[HSE06+D3(BJ)] As8Te3 [C2/m], neutral arsenic vacancy defect (site 4 of 4), 33-atom cell (remark: doubtful: the average over energy may be far from the value at the Fermi level itself, and can even change the other way): density of states within about 0.4 eV of the Fermi energy = 0.226 states/eV per atom
[HSE06] NbPd4 [I4/m], neutral niobium vacancy defect, 40-atom cell: density of states within about 0.4 eV of the Fermi energy = 0.528 states/eV per atom
[MGGAC] Ca2GaAl2 [C2/m], neutral aluminum vacancy defect (4-fold site), 30-atom cell: density of states within about 0.4 eV of the Fermi energy = 0.417 states/eV per atom
[BEEF-vdW] CaLa2CBi [P4/mmm], B substituting for C, 16.7% B: density of states within about 0.4 eV of the Fermi energy = 0.593 states/eV per atom
[HSE06+D3(BJ)] Ta2WMoSe8 [P3m1], I substituting for Se (site 1 of 8), 1 in 24: density of states within about 0.4 eV of the Fermi energy = 0.273 states/eV per atom
[r2SCAN+SOC] Zr3MoSi2 [Pmc21]: density of states within about 0.4 eV of the Fermi energy = 0.659 states/eV per atom
[r2SCAN+SOC] ZrV3C4 [R-3m]: density of states within about 0.4 eV of the Fermi energy = 0.465 states/eV per atom
[r²SCAN] NiCu3 [I4/mmm], neutral hydrogen interstitial, 32-atom cell: density of states within about 0.4 eV of the Fermi energy = 0.504 states/eV per atom
[HSE06] Au3GaAl2 [P21/m]: density of states within about 0.4 eV of the Fermi energy = 0.230 states/eV per atom
[r²SCAN] La2Ga2Sn [P4/mbm], substitutional cadmium impurity at the tin site, 1 in 6: density of states within about 0.4 eV of the Fermi energy = 0.563 states/eV per atom
[PBEsol] Sr2AgPdNi4Au4 [C2] (remark: doubtful: the average over energy may be far from the value at the Fermi level itself, and can even change the other way): density of states within about 0.4 eV of the Fermi energy = 0.974 states/eV per atom
[PBEsol] Co4NiSi10 [I4/mmm], substitutional manganese impurity at the cobalt site (site 1 of 2), 25% Mn: density of states within about 0.4 eV of the Fermi energy = 0.392 states/eV per atom, spin polarization ratio near the Fermi energy = -20.30 %, M_tot per cell = 1.834 μB, maximum atom-resolved spin moment = 1.727 μB
[mBEEF] In7Sn5 [Pmm2], Al substituting for Sn (next to 6 In and 6 Sn), 6.67% Al: density of states within about 0.4 eV of the Fermi energy = 0.459 states/eV per atom
[r²SCAN] Z phase (NbCrN), substitutional cobalt impurity at the chromium site, 1 in 8 (remark: doubtful): density of states within about 0.4 eV of the Fermi energy = 0.401 states/eV per atom, spin polarization ratio near the Fermi energy = 0.78 %, M_tot per cell = 3.585 μB, maximum atom-resolved spin moment = 1.725 μB
[PBEsol] LaFe2PN [Cmcm]: density of states within about 0.4 eV of the Fermi energy = 0.783 states/eV per atom, Hill-averaged shear modulus GH = 100.4 GPa, Young's modulus (Voigt–Reuss–Hill average) = 256.4 GPa, ν (Hill average) = 0.277, aggregate compressional wave velocity VP = 6.586 km/s, vt (polycrystal) = 3.658 km/s
[r²SCAN] Hf4Ti2CN5 [P3m1], neutral nitrogen vacancy defect (site 1 of 5), 48-atom cell: density of states within about 0.4 eV of the Fermi energy = 0.317 states/eV per atom